Computed values

Crystal; Case; Theory; Remark; Effective coordination number around Sc; Mean bond distance of Sc to its bonded neighbours [angstrom]; Effective coordination number around Zr; Mean bond distance of Zr to its bonded neighbours [angstrom]; Effective coordination number around O; Mean bond distance of O to its bonded neighbours [angstrom]
polar orthorhombic (Pca21) ZrO2 with Sc on 12.5% of the cation sites and compensating vacancies on 3.12% of the O sites; (111) film at 0% biaxial strain, one quasi-random Zr28Sc4O62 cell; r2SCAN+rVV10; the polar phase is strongly distorted; 6.2; 2.136; 6.5; 2.140; 3.4; 2.141